## Ni2Co3Si10 in #71, +3.6% shear strain between [001] and [100]
PET-OMat-S (machine-learned potential) results
energy difference ΔE with respect to the unstrained lattice: 2.007 meV/atom
shearing stress (τ): 1.409 GPa

## rutile SnO2 in P42/mnm, +2% biaxial strain in the (110) plane
DFT (LDA) results
energy difference ΔE with respect to the unstrained lattice: 14.57 meV/atom
average in-plane normal stress (+ tensile, − compressive): 9.531 GPa

## ordered GaP0.25As0.75 in #160, +0.5% biaxial strain in the (0001) plane
DFT-PBE results
energy difference ΔE with respect to the unstrained lattice: 0.459 meV/atom
average in-plane normal stress (+ tensile, − compressive): 0.749 GPa

## Hf3Si3N8 in R3, +1% uniaxial strain along [1-100]
CHGNet 0.3.0 (machine-learned potential) results
energy difference ΔE with respect to the unstrained lattice: 0.712 meV/atom
uniaxial stress σ (positive in tension): 1.608 GPa

## V2BiTaLi4O12 in #146, +1.6% biaxial strain in the (0001) plane
optB88-vdW results
remark: doubtful: it includes the strain energy of another functional's geometry
energy difference ΔE with respect to the unstrained lattice: -0.911 meV/atom

## ordered Si0.5Ge0.5 in #156, +1.5% biaxial strain in the (11-20) plane
DFT-PBEsol results
energy difference ΔE with respect to the unstrained lattice: 5.267 meV/atom
average in-plane normal stress (+ tensile, − compressive): 2.622 GPa

## BiTe in #166, -0.5% biaxial strain in the (0001) plane
MACE-MPA-0 (machine-learned potential) results
remark: doubtful: it relaxed to a cell whose proportions differ from the given one's by over 8%
energy difference ΔE with respect to the unstrained lattice: 0.029 meV/atom
average in-plane normal stress (+ tensile, − compressive): -0.027 GPa

## C, sheet, +2.4% biaxial strain in its plane
SCC-DFTB+LJ (tight binding) results
energy difference ΔE with respect to the unstrained lattice: 49.12 meV/atom
mean in-plane 2D stress (positive = tensile): 11.63 N/m

## Ge7Si5 in #8, +3% shear strain between [001] and [010]
MACE-MPA-0 (machine-learned potential) results
energy difference ΔE with respect to the unstrained lattice: 2.770 meV/atom
shearing stress (τ): 1.331 GPa

## Si2CGe in #115, -3% uniaxial strain along [100], other dimensions held
DFT-PBE results
remark: doubtful
energy difference ΔE with respect to the unstrained lattice: 3.754 meV/atom

## In2Si2O7 in C2/m, -1% biaxial strain in the (001) plane
DFT-PBEsol results
energy difference ΔE with respect to the unstrained lattice: 1.739 meV/atom
average in-plane normal stress (+ tensile, − compressive): -2.113 GPa

## Zn2Co2Ru2SiGe in #115, +6.75% shear strain between [100] and [001]
PET-OMat-S (machine-learned potential) results
energy difference ΔE with respect to the unstrained lattice: 14.29 meV/atom
shearing stress (τ): 5.527 GPa

## W2MoS6, sheet, +2.4% uniaxial strain in its plane, at right angles to a shortest lattice vector
PET-MAD-S 1.6 (machine-learned potential) results
energy difference ΔE with respect to the unstrained lattice: 6.851 meV/atom
uniaxial stress (tension positive): 3.056 N/m

## NbHf3O8 in #25, -0.75% uniaxial strain along [001]
DFT-PBE results
energy difference ΔE with respect to the unstrained lattice: 0.604 meV/atom
uniaxial stress σ (positive in tension): -1.889 GPa

## CoLi2GeO4 in #10, +1% uniaxial strain along [010]
rigid-ion Morse (force field) results
energy difference ΔE with respect to the unstrained lattice: 0.822 meV/atom
uniaxial stress σ (positive in tension): 2.904 GPa

## BiAgI4 in #74, +3% shear strain between [100] and [001]
PET-OMAD-S+D3(BJ) (machine-learned potential) results
energy difference ΔE with respect to the unstrained lattice: 0.886 meV/atom
shearing stress (τ): 0.282 GPa

## TiZrPtS6, two-dimensional structure, +1.5% biaxial strain in its plane
PET-OMat-S (machine-learned potential) results
energy difference ΔE with respect to the unstrained lattice: 3.521 meV/atom
mean in-plane 2D stress (positive = tensile): 1.030 N/m

## Sc2H3P3O9 in #176, -0.75% biaxial strain in the (0001) plane
DFT-PBE results
energy difference ΔE with respect to the unstrained lattice: 0.116 meV/atom
average in-plane normal stress (+ tensile, − compressive): -0.260 GPa

## PtCo4Fe3 in #65, -2.4% uniaxial strain along [001]
EAM (force field) results
remark: doubtful: it relaxed to a cell whose proportions differ from the given one's by over 8%
energy difference ΔE with respect to the unstrained lattice: 4.299 meV/atom
uniaxial stress σ (positive in tension): -4.888 GPa

## GaInAl2O6 in #146, +1% biaxial strain in the (0001) plane
DFT-PBE results
energy difference ΔE with respect to the unstrained lattice: 2.622 meV/atom
average in-plane normal stress (+ tensile, − compressive): 4.446 GPa

## Sn2SeTe in P4/mmm, +2.25% biaxial strain in the (100) plane, other dimensions held
MACE-MPA-0 (machine-learned potential) results
energy difference ΔE with respect to the unstrained lattice: 8.526 meV/atom
average in-plane normal stress (+ tensile, − compressive): 1.917 GPa

## Y2GeSiO7 in #8, -1% uniaxial strain along [001]
SevenNet-l3i5+D3(BJ) (machine-learned potential) results
energy difference ΔE with respect to the unstrained lattice: 0.431 meV/atom
uniaxial stress σ (positive in tension): -1.019 GPa

## BaSrHfTiO6 in F-43m, -2.25% biaxial strain in the (001) plane
WC results
energy difference ΔE with respect to the unstrained lattice: 17.80 meV/atom
average in-plane normal stress (+ tensile, − compressive): -9.825 GPa

## defect chalcopyrite Ga2ZnSe4 in #82, +2% biaxial strain in the (001) plane, other dimensions held
PET-OMat-S (machine-learned potential) results
energy difference ΔE with respect to the unstrained lattice: 4.801 meV/atom
average in-plane normal stress (+ tensile, − compressive): 1.463 GPa